DFT results

formula & system & method & remark & Arrhenius E$_{des}$ for intact molecular desorption at 250 °C [eV] & log10(k$_{des}$/s⁻¹) for molecular desorption at 150 °C & log10(k$_{des}$/s⁻¹) for molecular desorption at 250 °C & log10(k$_{des}$/s⁻¹) for molecular desorption at 350 °C \\
\hline
bare Mo(110) & trimethylgallium adsorbed on a full inhibitor layer of (dimethylamino)trimethylsilane (bound by SiMe3(NMe2) → SiC5H14N* + ½ H2; 2.0 per nm²), less one molecule per cell,, 1.54 nm² cell & transition-state theory on optB88-vdW//r²SCAN+rVV10 & not checked against measurements; with estimated vibrations & 1.68 & -1.6 & 2.2 & 4.8 \\